DFT results

crystal & symmetry & functional & volume [Å³ per atom] \\
\hline
Zr₉CsSe₁₂ & P6̄2m, No. 189 & r²SCAN & 26.0 \\